Calculated properties

According to GGA-PBEsol, Ce₄S₅O₃ (P4̄3m, #215) (remark: doubtful: the cell and its end members may not have kept one structure) has a CeO₂–CeS₂ mixing energy (Fm3̄m endmembers as reference) of 374.5 meV atom⁻¹.
At the SevenNet-0 (machine-learned potential) level, Ce₂SO₃ (Pn3̄m, #224) (remark: doubtful: the cell and its end members may not have kept one structure) shows a CeO₂–CeS₂ mixing energy (Fm3̄m endmembers as reference) of 355.7 meV atom⁻¹.
According to r²SCAN, Ce₂S₃O (Pn3̄m, #224) (remark: doubtful: the cell and its end members may not have kept one structure) has a CeO₂–CeS₂ mixing energy (Fm3̄m endmembers as reference) of 319 meV atom⁻¹.